Simulation summary

Q: What does r²SCAN give for the (0001) surface of Al3BC3 [P63/mmc] (remark: may be polar)?
A: The surface energy σ is 2.1 J/m^2.